Simulation summary

HISS gives the (100) surface of LiBaBi in P4/nmm (10.0 Å film) a computed smallest direct gap of 1.150 eV.